Calculated properties

| compound | symmetry | functional | volume [Å³ per atom] |
|---|---|---|---|
| Mo₂Cr₃C₂ | C2/m | hybrid DFT (HSE06) | 10.2 |
| Sr₄O₂TeSe | Amm2 | GAM | 28.5 |
| Cd2STe | I-42d | hybrid DFT (HSE06) | 30.0 |
| Ti₃Zn | Pm3̄m | DFT (r2SCAN) | 16.0 |
| CsGaH₄ | Pnma | hybrid DFT (HSE06) | 20.0 |
| Zr3NbGa2C2 | P3m1 | DFT-PBEsol | 15.9 |
| Ba4AgAuO4F2 | C2/m | hybrid DFT (HSE06) | 22.8 |
| AuPO₄ | I4̄ | vdW-DF3-opt2 | 12.5 |
| In₂AlTeSe₂ | Cm | MACE-MPA-0+D3(BJ) (machine-learned potential) | 30.2 |
| RbKCdSn | Amm2 | DFT (r2SCAN) | 40.0 |
| CoTi₂S₄ | C2/m | MACE-MPA-0 (machine-learned potential) | 15.9 |
| SrO₃ | Aea2 | DFT-PBEsol | 14.0 |